{"formula": "VMgAgO4", "sg": "I-4", "xc": "DFT-r2SCAN", "remark": "without LO-TO splitting", "highest phonon wavenumber at q = 0 (without LO–TO splitting) [cm-1]": 859}